ZrSi2 (Cmcm), P trapped at a vacancy of Si, the lowest of the inequivalent Si sites, P next to 2 Si and 6 Zr; PBEsol on rescaled r²SCAN geometries (remark: not checked against measurements); binding energy E$_b$ between the vacancy and the P interstitial (zero-point vibrations omitted, positive if binding is favourable): 4.19 eV; vacancy trap binding energy for the phosphorus interstitial (attraction positive, r2SCAN ZPVE included): 4.18 eV
CoAl (Pm-3m), P trapped at a vacancy of Al, P next to 8 Co and 6 Al; r2SCAN (remark: not checked against measurements; run without spin, though r2SCAN would give the crystal moments; the small cell strains the interstitial, raising its energy); binding energy E$_b$ between the vacancy and the P interstitial (zero-point vibrations omitted, positive if binding is favourable): 8.46 eV; E$_{bind}$(P_i–vacancy) incl. ZPE (attraction positive): 8.50 eV